| crystal | space group | system | method | remark | result |
|---|---|---|---|---|---|
| HO2⁻-mediated cleavage of the Si-N bond of the silicon nitride cluster model Si(OH)3-NHSi(OH)3 in water, the O-O bond of HO2⁻ staying intact | - | associative pathway, 3 additional explicit waters, etchant concentration 1 mol/L | ωB97M-V/SMD//B3LYP-D4 | this method missed its lab check | ΔE_el(separated reactants → product complex) -113.2 kJ/mol |
| amorphous In-Zn oxide (In:Zn = 5:1) | - | O atom (bonded to 3 In; to 4 In without the defect; 1.81 Å from the defect) at an O vacancy (charge +2; the missing O was bonded to 3 In; nearest metals In at 1.9 Å, In at 2.0 Å, In at 2.2 Å, In at 3.7 Å and In at 3.9 Å) | DFT-r2SCAN | not checked against measurements; a learned potential made the glass; without the cell's charged background, about 0.2 eV higher per unit of positive charge; with the core hole its sign may differ | initial-state contribution to the O 1s binding energy shift from the average over O atoms in the defect-free film -0.16 eV; defect-induced initial-state shift in the O 1s binding energy of the same atom -0.10 eV |
| a-InGaZnO (In:Ga:Zn = 5:1:6) | - | Zn atom (neighbours O at 1.94, 1.99, 2.01 and 2.05 Å; nearest metal Zn at 2.72 Å), sample 6, generated by quenching, no defect introduced | DFT-r2SCAN | not checked against measurements; a learned potential made the glass | initial-state contribution to the Zn 1s binding energy shift from the average over Zn atoms in the defect-free film 0.13 eV |
| zinc-blende GaP | F-43m | Cu on Ga's site, charge 0, spin 1, about C3v symmetry, nucleus: Cu with 4 P at 2.27 to 2.32 Å, part of the defect and with the most spin | PBEsol on HSE06 geometries | sensitive to the k-mesh | integrated spin magnetization in the atom's Voronoi volume 0.297 electrons |
| 4H-SiC | P63mc | defect pair of a B atom occupying a Si lattice site and a Cl atom occupying a C lattice site, lowest formation energy configuration for each q | DFT-r2SCAN | not checked against measurements | ΔV_rel (q = +2, E_F = E_V) 3.8 Å^3; defect relaxation volume in charge state +2 at E_F = E_CBM 4.5 Å^3; linear strain dependence of the formation energy under in-plane biaxial tension on (001), defect charge +2, Fermi level pinned at the valence band edge -194 meV/%; strain sensitivity of the defect formation energy under [100] uniaxial tensile stress, signed minimum over orientations (q = +2, Fermi level at VBM) -98 meV/%; formation energy change per unit tensile strain under [100] uniaxial stress, highest value over orientations, q = +2, E_F at the valence band maximum -37 meV/% |
| Li-P co-doped h-BN-like GaN (12.5% Li, 12.5% P of cation sites), constrained to be planar | - | fully relaxed, single Ga36Li6P6N48 SQS | r2SCAN+rVV10 | not checked against measurements | cell length a 3.272 angstrom; cell parameter c 4.610 angstrom |
| cubic BN | - | defect pair of a Si atom occupying a B lattice site and a N vacancy, charge +1, spin 1/2, about Cs symmetry, nucleus: N with 4 B at 1.55 to 1.57 Å, 1.55 Å from the atom with the most spin, mean of 2 alike | r2SCAN on HSE06 geometries | in a test radical the isotropic part was over 25% off the all-electron value | isotropic hyperfine parameter A_iso of ¹⁴N 8.39 MHz; ¹⁴N anisotropic hyperfine constant b (A∥ = a + 2b) 1.46 MHz |
| Ge(100)-(2×1) with one OH and one H per dimer, all OH on the same side of the dimer row | - | reaction O-H* + AlMe3 → O-AlMe2* + CH4 (first ligand exchange), cell cross-section 1.28 nm² parallel to the surface | r2SCAN+rVV10 | - | ZPE correction to the activation barrier, relative to the adsorbed state -0.10 eV; zero-point energy correction to the transition-state energy relative to the separated reactants -0.04 eV; ΔZPE_ads before reaction 0.07 eV; ΔE_ZPE of the overall reaction, from separated reactants to separated products 0.05 eV |
| Au(111) (clean surface) | - | ordered monolayer of the phosphonic acid C6H7O3P (R-PO(OH)2 → RPO3* + H2, R = phenyl), areal density 4.58 nm⁻², 2-molecule supercell | optB88-vdW on rev-vdW-DF2 geometries | not checked against measurements; noisy by about 0.05 eV; without the herringbone reconstruction | bare-substrate work function 5.50 eV |
| Si(110) slab with H atoms on the remaining surface sites | - | band of the rock of GeH3 bonded to Ge (4 modes per cell) at the reacting site after the step Ge2H6(g) → GeH3* + GeH3* (at two bonded surface atoms (bare Ge and bare Ge)), cell covering 1.3 square nanometres | DFT-PBEsol | the product may have lower forms | intensity-weighted harmonic frequency ΣI_iω_i/ΣI_i 442 cm-1 |
| Mg at the coherent interface of Rh(111) with Ru(0001) | - | one solute atom per 0.75 nm², matched at 1:1 surface cells, rotated by 0°, Ru strained by -0.6% and -0.6% | DFT-r2SCAN | this method missed its lab check; an idealized interface, with no sites tried inside the Ru; the host has moments that may be an artifact; the conductor would break within itself first | Rice-Wang strengthening energy per solute atom (positive = strengthening, negative = embrittling), solute remaining on the Ru surface 0.10 eV; Δ(2γ_int), solute on the Ru fracture surface 0.02 J/m^2 |
| protolytic elimination of HI from Hf(CH3O)I3 + CH3OH to form Hf(CH3O)2I2 in the gas phase | - | - | ωB97X-D3(BJ) | - | ΔS_r(T = 298 K, P = 1 bar) -3.2 J/(mol K); vibrational zero-point term in Δ_rH -13.1 kJ/mol |